Be2PtS3 [P42/mmc] by r2SCAN meta-GGA -> ε_elec from r2SCAN 7.11